Task: estimate the PBEsol result for LaFeF6 [#225] ((110) plane strained biaxially by -1.6%).
Answer: net magnetic moment μ 0.6 μ_B/atom

Q: What does r2SCAN+D3(BJ)-ATM give for ordered Hf0.75Zr0.25O2 [#1]?
A: The ε∞ (isotropic average) is 4.787 and the n_avg (long-wavelength limit, mean over directions) is 2.188.

Task: estimate the PBEsol result for InGaSe3 [#194].
Answer: K0 62 GPa

Q: What does HSE12s give for ordered Ga0.25Al0.75P0.25Sb0.75 [#8]?
A: The electron effective mass is 0.13 m_e.